{"formula": "tetragonal SrZrPt2", "sg": "P4/mmm, no. 123", "xc": "r2SCAN", "volume per atom [Å^3/atom]": 21.8}
{"formula": "rhombohedral Sr3Ag", "sg": "R-3c, no. 167", "xc": "MACE-MPA-0 (machine-learned potential)", "volume per atom [Å^3/atom]": 47.1}